compound  space group  system  functional  Fermi contact hyperfine coupling a_iso of ¹⁷O [MHz]  anisotropic part b of the ¹⁷O hyperfine interaction (A∥ = a_iso + 2b) [MHz]  ¹⁷O quadrupole coupling constant [MHz]  Voronoi atomic spin population ρ [electrons]
monoclinic HfO2  P21/c  Fe_Hf center, charge +1, spin 5/2, about C1 symmetry, nucleus: O with 1 Fe at 1.80 Å and 2 Hf at 2.15 to 2.19 Å, 1.8 Å from the atom with the most spin  DD-PBE0 on HSE06 geometries  -6.26  -4.26  -5.10  0.137
α-quartz SiO2  -  Fe_Si center, charge -2, spin 2, about C2 symmetry, nucleus: O with 2 Si at 1.61 to 1.65 Å, 4.35 Å from the atom with the most spin, mean of 2 alike  DD-PBE0 on HSE06 geometries  -0.32  -0.17  -4.98  0.002